DFT results

transition-state theory on ωB97M-V//r2SCAN+rVV10 run on H-covered 2×2 GaN(0001) with adsorbed N adatoms, reaction Al(CH3)3(g) + H* → Al(CH3)2* + CH4(g) (exchange with a surface group; the molecule's C atom bonds to the surface group's H atom, and the rest of the molecule stays on the surface) at a surface N adatom, in-plane supercell area 1.05 nm² (remark: not checked against measurements; a lower path may exist) finished: log10 of the rate in s⁻¹ per unoccupied site for gas-phase reactant at 1 Torr crossing the barrier at 700 °C = 0.1, log10 of the rate in s⁻¹ per unoccupied site for gas-phase reactant at 1 Torr crossing the barrier at 900 °C = 0.2, log10 of the rate in s⁻¹ per unoccupied site for gas-phase reactant at 1 Torr crossing the barrier at 1100 °C = 0.3, log10 of the surface reaction rate constant in s⁻¹, starting from the adsorbed state, at 700 °C = 7.0, log10 of the surface reaction rate constant in s⁻¹, starting from the adsorbed state, at 900 °C = 8.0, log10 of the surface reaction rate constant in s⁻¹, starting from the adsorbed state, at 1100 °C = 8.7
rev-vdW-DF2 + harmonic transition-state theory run on out-diffusion of nitrogen at the (111) face of iridium, θ_N = 10.3 nm⁻² (6 atoms/cell), least-bound atom, IS: lowest minimum at depth 2.15–4.3 Å, FS: lowest subsurface minimum at depth ≤ 2.15 Å, rest of the adlayer still adsorbed (remark: not checked against measurements) finished: decimal logarithm of the rate constant k in reciprocal seconds at 200 °C = -1.1, decimal logarithm of the rate constant k in reciprocal seconds at 300 °C = 1.4, decimal logarithm of the rate constant k in reciprocal seconds at 400 °C = 3.2
CCSD(T)//ωB97X-D3(BJ) run on gas-phase dissociative ionization e⁻ + B(iPr)Cl2 → B(iPr)Cl + Cl⁺ + 2 e⁻ (remark: not checked against measurements) finished: thermochemical reaction threshold ΔE(0 K) = 18.10 eV
rev-vdW-DF2 run on surface-bound SiH₂ on silicon-terminated tetragonal MoSi₂(112) (remark: this method missed its lab check) finished: E_form using SiH₄ gas and H₂ gas as references = -0.62 eV
ωB97M-V/SMD//B3LYP-D4 run on Si-O hydrolysis aided by H₂PO₄⁻ (aqueous, SiO₂ modeled as the cluster SiF₃-OSi(OH)₃), 1 M etchant, 3 more waters treated explicitly, associative channel (remark: this method missed its lab check) finished: complexation free energy at 25 °C (reactant complex minus separated reactants) = -0.1 kJ/mol, ΔG(INT1, adduct) at 25 °C relative to separated reactants = -8.4 kJ/mol, relative free energy at 25 °C of the adduct formed as the second intermediate, with the sum of the isolated reactants set to zero = -25.6 kJ/mol, Gibbs free energy of the third intermediate (adduct) relative to the separated reactants at 25 °C = 17.5 kJ/mol, relative Gibbs energy of TS4 (Si-O bond breaking, 25 °C, separated reactants set to zero) = 20.0 kJ/mol, relative Gibbs energy of the post-reaction complex (25 °C, separated reactants as zero) = 3.3 kJ/mol
r2SCAN+rVV10 run on β-Si₃N₄(0001) surface with 6.0 OH groups and 6.0 NH groups per nm², etch step (*N)2(*NH)SiF + HCl(g) → (*N)2SiClF···*NH2 (HCl adding across the Si-N back bond (to *NH)), A_cell = 1.50 nm² (remark: one edge is a state of the slab's back; the surface is metastable, as it has a lower form) finished: HOMO level of the slab before the etch step (E_vac = 0) = -6.56 eV, position of the slab's lowest empty level prior to reaction, with the vacuum level set to zero = -1.94 eV
r2SCAN+rVV10 run on B1-phase GaN with Sc occupying 66.7% of cation sites, no applied stress, one SQS realization with cell contents Sc₃₂Ga₁₆N₄₈ finished: mean atomic charge of Ga from Bader analysis = 1.66 e, mean atomic charge of Sc from Bader analysis = 1.90 e, mean atomic charge of N from Bader analysis = -1.82 e
r2SCAN+rVV10 run on imidazole adsorbed on Si(100)-(2×1), with one H on each dimer atom, coverage 0.85 per nm², intact finished: shortest intermolecular-type (nonbonded) H···H distance, adsorbed species to surface = 2.05 Å